Tetrakis(dimethylamido)zirconium adsorbed on a full inhibitor layer of bis(dimethylamino)dimethylsilane (bound by SiMe2(NMe2)2 → SiC4H12N* + C2H6N*; 1.3 per nm²) on clean W(110) (1.48 nm² periodic slab model) was studied in r²SCAN+rVV10, where its closest H···H contact between the adsorbed molecule and the inhibitor layer equals 2.20 Å, its h(Zr) of the precursor above the uppermost heavy atom of the unperturbed layer equals 3.1 Å and its Bader charge of the adsorbate equals -0.01 e. Within r²SCAN+rVV10, tetrakis(dimethylamido)hafnium adsorbed on a full inhibitor layer of benzaldehyde (bound by benzaldehyde → C7H5O* + ½ H2; 2.5 per nm²) on clean Ru(0001) (1.57 nm² periodic slab model) is found to have a closest H···H contact between the adsorbed molecule and the inhibitor layer of 2.18 Å, a h(Hf) of the precursor above the uppermost heavy atom of the unperturbed layer of 0.8 Å and a Bader charge of the adsorbate of 0.03 e.